{"formula": "intermetallic MgAu3Zn4", "sg": "C2/m", "case": "(010) slab, 5.5 Å film", "xc": "HSE06", "work function φ [eV]": 4.21}
{"formula": "HfPd2Ag", "sg": "P4/mmm", "case": "(110) surface, 9.6 Å film", "xc": "PBEsol", "work function φ [eV]": 4.46}
{"formula": "V7Mo2", "sg": "C2/m", "case": "(100) surface, 17.9 Å film", "xc": "HSE06", "work function φ [eV]": 3.72}
{"formula": "ordered NbW0.5Mo0.5", "sg": "F-43m", "case": "(110) slab, 9.0 Å film", "xc": "MGGAC", "work function φ [eV]": 4.65}